Computed values

When KHoW2O8 in C2/c is calculated with r²SCAN, the rms vibrational amplitude of potassium along a single axis at T = 0 K is 0.060 Å, the rms vibrational amplitude of holmium along a single axis at T = 0 K is 0.031 Å, the rms vibrational amplitude of tungsten along a single axis at T = 0 K is 0.027 Å and the rms vibrational amplitude of oxygen along a single axis at T = 0 K is 0.057 Å.